With HSE06, we obtain for Fe_Pd (q = 0) (site 4 of 5) in Fe1 Nb1 Pd14 (P4/mmm) (32-atom supercell, elemental reference states) (remark: doubtful: it includes the strain energy of another functional's geometry) a formation energy of -0.6 eV.
With rev-vdW-DF2, we obtain for Te_Ti (q = 0) in Mo1 S2 Te2 Ti1 (P-6m2) (24-atom supercell, elemental reference states) a formation energy of 4.5 eV.
Calculations on v_Si (q = 0) (site 1 of 2) in Mg2 Si1 (P-62m) (54-site supercell, μ_Mg at the Mg-rich limit) with PBEsol yield a formation energy of 0.8 eV.
With HSE06, we obtain for As_P (q = 0) (site 2 of 4) in As2 Ga1 In5 P4 (P3m1) (36-atom supercell, elemental reference states) (remark: doubtful: it includes the strain energy of another functional's geometry) a formation energy of 0.0 eV.
With PBEsol, we obtain for Pt_Rh (q = 0) in Pt1 Rh1 (I41/amd) (32-site supercell, μ_Pt at the Pt-rich limit) a formation energy of 0.0 eV.
Calculations on W_Mo (q = 0) in Mo1 N3 W2 (P-6m2) (24-atom supercell, elemental reference states) with PET-MAD-S 1.6 (machine-learned potential) yield a formation energy of 0.6 eV.
Calculations on N_i (q = 0) in Ag1 Hf2 Zn2 (P4/mbm) (30-atom supercell, elemental reference states) with LDA (remark: doubtful: it includes the strain energy of another functional's geometry) yield a formation energy of -2.8 eV.
With PBEsol, we obtain for Xe_i (q = 0) in Cu2 Hf1 S1 Se2 (P-1) (24-atom supercell, elemental reference states) a formation energy of 6.1 eV.
Calculations on a neutral K vacancy (next to 4 Au and 2 I) in K5AuI4 (I4/mmm) (30-atom cell, from the pure elements) with SCAN+rVV10 (remark: doubtful: it includes the strain energy of another functional's geometry) yield a formation energy of 4.4 eV.
Calculations on v_Pt (q = 0) in Ga3 Nb2 Pt1 (P63/mmc) (36-atom supercell, elemental reference states) with HSE06 (remark: doubtful: it includes the strain energy of another functional's geometry) yield a formation energy of 2.5 eV.
With PET-MAD-S 1.6 (machine-learned potential), we obtain for a neutral Ga-on-Zn antisite (site 2 of 2) in Zn3GaO4 (I-42m) (32-atom cell, from the pure elements) a formation energy of 1.0 eV.
With MS-PBEl, we obtain for Ca_i (q = 0) in Ag2 Al9 Ca3 (C2/m) (28-atom supercell, elemental reference states) (remark: doubtful: it includes the strain energy of another functional's geometry) a formation energy of 2.5 eV.
Calculations on v_Y (q = 0) in Cu6 O8 Y1 (Fm-3m) (60-atom supercell, elemental reference states) with HSE06 (remark: doubtful: it includes the strain energy of another functional's geometry) yield a formation energy of 12.7 eV.
Calculations on O_i (q = 0) in Cd1 F6 Rh1 (R-3) (32-atom supercell, elemental reference states) with SevenNet-0 (machine-learned potential) yield a formation energy of 1.7 eV.
Calculations on v_Sb (q = 0) (site 1 of 3) in Cu11 Sb3 (Pm) (28-site supercell, μ_Cu at the Cu-rich limit) with r2SCAN-L (remark: doubtful: it includes the strain energy of another functional's geometry) yield a formation energy of 1.3 eV.
With PBEsol, we obtain for a neutral Pb-on-Te antisite (site 2 of 4) in Pb3Sn3Se2Te4 (Cm) (36-atom cell, from the pure elements) (remark: doubtful) a formation energy of 1.6 eV.